Within rev-vdW-DF2, dissociation of adsorbed CHNH2 into CNH2* and H* on Al-terminated NiAl(100) (remark: not checked against measurements) is found to have a ΔrE for separately adsorbed species of 0.57 eV.